Simulation summary

With DFT (r2SCAN), we obtain for CsCa$_3$Nb$_8$O$_{16}$ (space group #13) an energy of formation of -2.83 eV per atom.
With DFT (r2SCAN), we obtain for Pd$_2$Cu (space group #164) an energy of formation of -0.06 eV per atom.
Calculations on BiSb (space group #167) with r2SCAN+rVV10 yield an energy of formation of 0.05 eV per atom.
With DFT (r2SCAN), we obtain for Rh$_4$Pd$_2$Be$_5$ (space group #107) an energy of formation of -0.58 eV per atom.
With DFT (r2SCAN), we obtain for Fe$_3$Co$_4$Ga (space group #229) an energy of formation of -0.22 eV per atom.
With DFT (r2SCAN), we obtain for AgCuHgSnS$_4$ (space group #82) an energy of formation of -0.35 eV per atom.
Calculations on Hf$_5$Rh$_2$B$_{12}$ (space group #166) with DFT (r2SCAN) yield an energy of formation of -0.86 eV per atom.
Calculations on Sc$_2$ZrMoN$_4$ (space group #59) with DFT (r2SCAN) yield an energy of formation of -1.77 eV per atom.
With DFT (r2SCAN), we obtain for Gd$_4$SiO$_4$(AsO$_4$)$_3$ (space group #115) an energy of formation of -2.67 eV per atom.
Calculations on Nb2MoSiTe6 (space group Pnma) with optB86b-vdW yield an energy of formation of -0.41 eV per atom.
Calculations on LaPd$_2$ (space group #129) with DFT (r2SCAN) yield an energy of formation of -0.77 eV per atom.
With DFT (r2SCAN), we obtain for Li$_2$As$_7$Te$_{12}$ (space group #8) an energy of formation of -0.12 eV per atom.
With r2SCAN+rVV10, we obtain for KNbO$_2$ (space group #187) an energy of formation of -2.40 eV per atom.
With DFT (r2SCAN), we obtain for Zn$_9$In(CN$_2$)$_{10}$ (space group #1) (no spin) an energy of formation of -0.11 eV per atom.
With DFT (r2SCAN), we obtain for Lu$_{17}$HfZr$_7$Al$_{15}$C$_{32}$ (space group #8) an energy of formation of -0.62 eV per atom.
Calculations on Mo$_6$TlB$_6$ (space group #115) with DFT (r2SCAN) yield an energy of formation of -0.42 eV per atom.